Calculated properties

Hf0.5Zr0.5O2 in the tetragonal P42/nmc structure with Ca replacing 3.12% of the cations, charge-balanced by vacancies on 1.56% of the O sites, clamped to the polar phase's (111) plane at 0% biaxial strain, in its own lowest orientation, one quasi-random Zr16Hf15CaO63 cell; r²SCAN (remark: the same calculation in r2SCAN+rVV10 missed its lab check); energy relative to the polar orthorhombic Pca2_1 film 40.2 meV per formula unit
polar orthorhombic (Pca21) Hf0.5Zr0.5O2 with Sc on 6.25% of the cation sites and compensating vacancies on 1.56% of the O sites, clamped to the polar phase's (001) plane at -1% biaxial strain, in its own lowest orientation, one quasi-random Hf15Zr15Sc2O63 cell; DFT-LDA (remark: not checked against measurements); energy relative to the polar orthorhombic Pca2_1 film 0.0 meV per formula unit
ZrO2 in the tetragonal P42/nmc structure with Y replacing 6.25% of the cations, charge-balanced by vacancies on 1.56% of the O sites, clamped to the polar phase's (111) plane at -1% biaxial strain, in its own lowest orientation, one quasi-random Zr30Y2O63 cell; HSE06 on r2SCAN+rVV10 geometries (remark: the same calculation in r2SCAN+rVV10 missed its lab check); energy relative to the polar orthorhombic Pca2_1 film 2.1 meV per formula unit
o-HfO2 (Pca2₁, polar), clamped to the polar phase's (101) plane at -2% biaxial strain, in its own lowest orientation; GGA-PBEsol (remark: not checked against measurements); energy relative to the polar orthorhombic Pca2_1 film 0.0 meV per formula unit
Pbca-ZrO2 (antipolar orthorhombic polymorph), clamped to the polar phase's (111) plane at -1% biaxial strain, in its own lowest orientation; r²SCAN (remark: not checked against measurements); energy relative to the polar orthorhombic Pca2_1 film -13.4 meV per formula unit
monoclinic HfO2, space group P21/c, doped with barium (3.12% of cation sites) and containing 1.56% compensating oxygen vacancies, clamped to the polar phase's (111) plane at +2% biaxial strain, in its own lowest orientation, one quasi-random Hf31BaO63 cell; r²SCAN (remark: not checked against measurements); energy relative to the polar orthorhombic Pca2_1 film -13.6 meV per formula unit
polar orthorhombic (Pca21) HfO2 with Sr on 3.12% of the cation sites and compensating vacancies on 1.56% of the O sites, clamped to the polar phase's (111) plane at +1% biaxial strain, in its own lowest orientation, one quasi-random Hf31SrO63 cell; r2SCAN+rVV10 (remark: not checked against measurements); energy relative to the polar orthorhombic Pca2_1 film 0.0 meV per formula unit
Ce-doped polar orthorhombic Hf0.5Zr0.5O2 (Pca2₁) with Ce on 6.25% of cation sites, clamped to the polar phase's (111) plane at -1% biaxial strain, in its own lowest orientation, one quasi-random Hf15Zr15Ce2O64 cell; r2SCAN+rVV10 (remark: not checked against measurements); energy relative to the polar orthorhombic Pca2_1 film 0.0 meV per formula unit
polar orthorhombic (Pca21) ZrO2 with Sr on 3.12% of the cation sites and compensating vacancies on 1.56% of the O sites, clamped to the polar phase's (111) plane at +2% biaxial strain, in its own lowest orientation, one quasi-random Zr31SrO63 cell; r²SCAN (remark: not checked against measurements); energy relative to the polar orthorhombic Pca2_1 film 0.0 meV per formula unit
monoclinic (P21/c) HfO2 with Ce on 6.25% of the cation sites, clamped to the polar phase's (001) plane at -2% biaxial strain, in its own lowest orientation, one quasi-random Hf30Ce2O64 cell; GGA-PBEsol (remark: not checked against measurements); energy relative to the polar orthorhombic Pca2_1 film -33.7 meV per formula unit
tetragonal (P42/nmc) HfO2 with Al on 6.25% of the cation sites and compensating vacancies on 1.56% of the O sites, clamped to the polar phase's (111) plane at -1% biaxial strain, in its own lowest orientation, one quasi-random Hf30Al2O63 cell; HSE06 on r2SCAN+rVV10 geometries (remark: the same calculation in r2SCAN+rVV10 missed its lab check; the tetragonal cell is distorted, and is tetragonal only on average); energy relative to the polar orthorhombic Pca2_1 film 4.2 meV per formula unit
monoclinic ZrO2, space group P21/c, doped with calcium (3.12% of cation sites) and containing 1.56% compensating oxygen vacancies, clamped to the polar phase's (001) plane at -3% biaxial strain, in its own lowest orientation, one quasi-random Zr31CaO63 cell; r²SCAN (remark: not checked against measurements); energy relative to the polar orthorhombic Pca2_1 film -32.6 meV per formula unit